Computed values

Crystal  Space group  System  Functional  Remark  Result
manganese platinum germanide (MnPtGe)  P6_3/mmc  spins ferromagnetic  PBE  -  D(E) averaged from about 0.4 eV below to about 0.4 eV above E_F 0.611 states/eV per atom; spin polarization near the Fermi level -24.01 %; largest local magnetic moment (spin contribution) 3.530 μ_B
indium gallium aluminum arsenide (In2Ga2AlAs5)  Imm2  Imm2 order with 40% unlike pairs  PBEsol  -  unit-cell parameter a 4.117 Å; length of lattice vector b 4.121 Å; unit-cell parameter c 29.28 Å; mass density 5.151 g cm⁻³; mean nearest-neighbour distance 2.500 Å
cadmium zinc oxide (CdZn3O4)  Amm2  +4.5% biaxial strain in the (001) plane  PBE  without LO-TO splitting  highest phonon wavenumber at q = 0 (without LO–TO splitting) 495 1/cm
SnGeSi2O8  Pm  -2% biaxial strain in the (001) plane  PBEsol  -  E_strain 9.309 meV atom⁻¹; average in-plane stress (tensile positive) -7.753 GPa